{"compound": "gaseous As(NMe2)⁺", "system": "doublet, cation of: (dimethylamido)arsenic", "method": "ωB97X-D3(BJ)", "energy of zero-point vibrations [eV]": 2.265}
{"compound": "Y-doped wurtzite Al0.67Sc0.33N with Y on 8.33% of cation sites", "system": "(0001) film at +1% biaxial strain, one quasi-random Al28Sc16Y4N48 cell", "method": "DFT (PBEsol)", "remark": "not checked against measurements", "longitudinal wave velocity along the c axis at constant electric displacement [km/s]": 7.86}